Computed values

At the DFT-PBEsol level, a Zn-on-In substitution in tetragonal Ca2Au3InGa4 [P-4m2] (1 in 4) shows a ΔE_sub of -0.02 eV.
According to vdW-DF-C09, tetragonal LaIrAuGa2 [P4/nmm] (remark: doubtful: it includes the strain energy of another functional's geometry) has a ΔEf of -0.65 eV atom⁻¹.